Calculated properties

RPBE on r2SCAN geometries gives solute Os atoms in niobium mononitride (NbN) (space group P6̄m2) (rich limits set by the pure elements or spontaneous vacancies, ignoring other compounds) (remark: the same calculation in r2SCAN missed its lab check) an equilibrium activation energy Q for diffusion via Nb vacancies in the Nb-rich limit, measured from its lowest-energy site of 5.16 eV and an equilibrium Ea for Nb-vacancy-assisted diffusion from the ground-state site, N-rich of 3.25 eV.

PBEsol predicts that the band of the rock of CH2 bonded to C and Zn (mixed with the rock of CH3 bonded to C; one mode per cell) at the reacting site after the step O-H* + ZnEt2 → O-ZnEt* + C2H6 on amorphous InGaZnO4 with 6.9 OH per nm² (1.2 nm² cell) (remark: not checked against measurements; one small patch, and a learned potential made the glass; the product may have lower forms) has an integrated IR absorption intensity per cell, polarised along the surface normal of 0.0 km/mol.